Calculated properties

With r2SCAN with half a core hole, we obtain for an O atom (neighbours Ga at 1.98 Å (which has 4 O), In at 2.05 Å (4 O), In at 2.06 Å (5 O), Zn at 2.11 Å (4 O); 1.87 Å from the defect) at an O vacancy (charge +2; the missing O was bonded to 3 In and 1 Zn; nearest metals Zn at 2.1 Å, In at 2.3 Å, In at 2.4 Å, In at 2.6 Å and Ga at 3.8 Å) in amorphous oxide with a metal composition of In:Ga:Zn = 3:1:1 (spectrum broadened by 1 eV, photon energies calibrated using the experimental ZnO peak) (remark: such values missed their lab check; a learned potential made the glass) a rising-edge energy at 0.25 Mb in the O K-edge absorption spectrum of 532.03 eV, a center of gravity of the O K-edge absorption from 528 to 548 eV of 538.72 eV, a 1st peak energy in O K-XANES (of 2 peaks) of 535.4 eV and a photon energy of O K-edge absorption peak 2 of 2 of 537.5 eV. With optB88-vdW//rev-vdW-DF2, we obtain for the reaction H2* → 2 H* on Ir(211) precovered with 2.2 (Cp) per nm² (1.82 nm² cell) (remark: the same calculation in rev-vdW-DF2 missed its lab check on clean surfaces' barriers; the saddle is mainly another motion than the bond's breaking; the clean surface's value is doubtful; the clean surface's cell may differ in width) a TS energy shift, covered minus clean surface, gas-referenced of -0.09 eV.